Computed values

| formula | space group | theory | E_f [eV/atom] |
|---|---|---|---|
| TlGeI2Br | Pc, no. 7 | r²SCAN+rVV10 | -0.53 |